Calculated properties

transition-state theory on rev-vdW-DF2//r2SCAN+rVV10 run on bare W(110) surface, reaction MoCp2H2 → C10H11Mo* + H* (by C-H scission; MoCp2H2 = bis(cyclopentadienyl)dihydridomolybdenum) at a full inhibitor layer of bis(dimethylamino)dimethylsilane (bound by SiMe2(NMe2)2 → SiC4H12N* + C2H6N*; 1.3 per nm²), 1.48 nm² cell, gas at 10 Pa (remark: not checked against measurements; an unconfirmed saddle; assumes that the H is carried off; other bonds change too; the inhibitors move aside, over an unknown barrier; the top may be a constrained point on the way into the layer; with estimated vibrations) finished: log10 of the site-normalised net rate (s⁻¹) at 150 °C, parallel reactions not considered = -5.5, log10 of the site-normalised net rate (s⁻¹) at 250 °C, parallel reactions not considered = -4.7, log10 of the site-normalised net rate (s⁻¹) at 350 °C, parallel reactions not considered = -4.0
HSE06-D3(BJ)//r2SCAN+rVV10 run on SiOCH, modeled as methylated amorphous SiO₂ with 2.8 Si-CH₃ and 1.4 OH per nm², reaction [C2H3O2]* + Ru(acac)2(CO)2 → [C2H3O2]Ru(acac)2(CO)* + CO (Ru(acac)2(CO)2 = bis(acetylacetonato)dicarbonylruthenium) at a full inhibitor layer of acetic acid (bound by AcOH + OH* → C2H3O2* + H2O; 0.7 per nm²), 1.45 nm² cell (remark: not checked against measurements; one patch of a glass that a learned potential made; the slab may have a lower form) finished: energy of the transition state with respect to the separated reactants = 1.74 eV, energy change of reaction from isolated reactants to adsorbed products = 0.58 eV, energy of the separated products relative to the separated reactants = 0.79 eV
transition-state theory on rev-vdW-DF2//r2SCAN+rVV10 run on amorphous HfO₂ with 6.7 OH nm⁻² after the reaction O-H* + MoO₂Br₂ → O-MoO₂Br* + HBr, reaction MoO2Br* + H2 → MoHO2* + HBr, 1.19 nm² cell, gas at 10 Pa (remark: not checked against measurements; one patch of a glass that a learned potential made) finished: log10 of the site-normalised net rate (s⁻¹) at 150 °C, parallel reactions not considered = -10.8, log10 of the site-normalised net rate (s⁻¹) at 250 °C, parallel reactions not considered = -8.1, log10 of the site-normalised net rate (s⁻¹) at 350 °C, parallel reactions not considered = -6.4, log10 of the site-normalised net rate (s⁻¹) at 450 °C, parallel reactions not considered = -5.2
optB88-vdW//r2SCAN+rVV10 run on bare TiN(100), reaction Ru(acac)2(CO)2 → C12H13O6Ru* + H* (by C-H scission, with the H going to the surface's N; Ru(acac)2(CO)2 = bis(acetylacetonato)dicarbonylruthenium) at a full inhibitor layer of butanethiol (bound by BuSH → C4H9S* + ½ H2; 5.6 per nm²), less one molecule per cell,, 1.78 nm² cell (remark: not checked against measurements; from a constrained structure, not a true saddle; the reference layer relaxed to a lower form) finished: energy of the transition state with respect to the separated reactants = 4.11 eV, ΔE_TS, inhibited minus uninhibited surface, each at its best site = 6.00 eV
transition-state theory on rev-vdW-DF2//r2SCAN+rVV10 run on bare Cu(111) surface, reaction [C3H2N2]H* + HfCl4 → [C3H2N2]HfCl3* + HCl at a full inhibitor layer of imidazole (bound by imidazole → C3H3N2* + ½ H2; 6.1 per nm²), less one molecule per cell,, 1.48 nm² cell, gas at 10 Pa (remark: not checked against measurements; with estimated vibrations) finished: log10 of the site-normalised net rate (s⁻¹) at 150 °C, parallel reactions not considered = -12.8, log10 of the site-normalised net rate (s⁻¹) at 250 °C, parallel reactions not considered = -10.4, log10 of the site-normalised net rate (s⁻¹) at 350 °C, parallel reactions not considered = -8.7
r2SCAN+rVV10 run on bare Ru(0001) surface, reaction C4H11O3Si* + H2 → Si(nBu)(OH)3 + H* at a full inhibitor layer of butyltrihydroxysilane (bound by Si(nBu)(OH)3 → SiC4H11O3* + ½ H2; 5.1 per nm²), 1.57 nm² cell finished: d_TS(H–O) of the bond formed in the reaction = 1.25 angstrom, interatomic H–H distance at the TS for a bond that breaks = 1.08 angstrom, O-Ru interatomic distance at the TS geometry (min. of 3 bonds broken in the reaction) = 2.17 angstrom, longest of the 3 scissile O–Ru bond lengths in the TS geometry = 2.25 angstrom, lower bound on ν_imag of the transition state = 1093 cm-1, ΔZPE‡ relative to the separated reactants = 0.07 eV